We ran r²SCAN on HSE06 geometries on a B-on-C substitution complexed with interstitial H (B_C–H_i) in zinc-blende silicon carbide (3C polytype, charge +1, spin 1/2, about C2v symmetry, nucleus: C with 4 Si at 1.88 to 1.89 Å, 6.16 Å from the atom with the most spin, mean of 2 alike) (remark: probably depends on the cell's size) and found that its Voronoi atomic spin population ρ is 0.022 electrons.
We ran PBEsol on HSE06 geometries on Al on Hf's site next to a vacancy of O in HfO2 (Pca21) (charge 0, spin 1/2, on the O site with 4 Hf at a mean 2.18 Å, about C1 symmetry, nucleus: Hf with 6 O at 2.03 to 2.21 Å, with the most spin) (remark: the electron may be partly the host's own) and found that its Voronoi atomic spin population ρ is 0.273 electrons.
When a Hf-on-Si substitution complexed with interstitial Li (Hf_Si–Li_i) in alpha-quartz silicon dioxide (charge 0, spin 1/2, about C2 symmetry, nucleus: Hf with 4 O at 1.94 to 2.05 Å, part of the defect and with the most spin) is calculated with r²SCAN on HSE06 geometries (remark: this charge is never the stable one), the Voronoi atomic spin population ρ is 0.587 electrons.
We ran HSE06 on Cr on Zr's site in monoclinic ZrO2 (P21/c) (charge -2, spin 2, about C1 symmetry, nucleus: Zr with 7 O at 2.05 to 2.32 Å, 3.52 Å from the atom with the most spin) and found that its Voronoi atomic spin population ρ is 0.006 electrons, its l = 0 projected spin population in the atom's PAW sphere is 0.001 electrons and its d-projected spin magnetization within the atom's PAW sphere is 0.005 electrons.
We ran DD-PBE0 on HSE06 geometries on a La-on-Hf substitution complexed with an Y-on-Hf substitution (La_Hf–Y_Hf) in ordered Hf0.5Zr0.5O2 (Pc) (polar orthorhombic phase, Hf and Zr in alternate (001) planes, charge -1, spin 1/2, about C1 symmetry, nucleus: Y with 8 O at 2.15 to 2.94 Å, part of the defect, 2.22 Å from the atom with the most spin) (remark: this charge is never the stable one) and found that its Voronoi atomic spin population ρ is -0.006 electrons.
When a substitutional Au dopant complexed with a substitutional Sn dopant (Au_Si–Sn_Si) in diamond cubic silicon (charge 0, spin 1/2, about Cs symmetry, nucleus: Au with 3 Si at 2.36 to 2.40 Å and 1 Sn at 2.67 Å, part of the defect, 2.4 Å from the atom with the most spin) is calculated with DD-PBE0 on HSE06 geometries, the Voronoi atomic spin population ρ is 0.162 electrons.
When a F-on-O substitution complexed with a Ge-on-La substitution (F_O–Ge_La) in A-type lanthana (charge +1, spin 1/2, on the O site with 6 La at a mean 2.73 Å, about Cs symmetry, nucleus: La with 7 O at 2.34 to 2.69 Å, 3.47 Å from the atom with the most spin, mean of 2 alike) is calculated with DD-PBE0 on HSE06 geometries (remark: this charge is never the stable one), the Voronoi atomic spin population ρ is 0.005 electrons.
When a Ni-on-Si substitution (Ni_Si) in zinc-blende Si0.5Ge0.5 (F-43m) (an ordered alloy, charge -1, spin 1/2, about Cs symmetry, nucleus: Si with 4 Ge at 2.40 to 2.42 Å, 3.74 Å from the atom with the most spin, mean of 2 alike) is calculated with r²SCAN on HSE06 geometries (remark: not the lowest state that a search found; not HSE06's ground state), the Voronoi atomic spin population ρ is 0.018 electrons.
When a B-on-Si substitution complexed with a F-on-O substitution (B_Si–F_O) in hafnon (hafnium orthosilicate) (charge -1, spin 1/2, about Cs symmetry, nucleus: Hf with 7 O at 2.09 to 2.32 Å and 1 F at 2.18 Å, 3.39 Å from the atom with the most spin) is calculated with r²SCAN on HSE06 geometries (remark: this charge is never the stable one), the Voronoi atomic spin population ρ is 0.024 electrons.